Simulation summary

[HSE06] CrO3 (chromium trioxide) [R3]: calculated E_gap = 2.15 eV [measured: CrO3 (phase not stated): optical gap = 2.0 eV (crystalline phase)]
[HSE06] KC4N3 (potassium tricyanomethanide) [R3m]: calculated E_gap = 3.03 eV
[HSE06] ZrGe3Se3S2 [P3m1]: calculated E_gap = 0.00 eV
[rev-vdW-DF2] PdTeI [P42/mmc]: atomic volume = 32.1 A^3/atom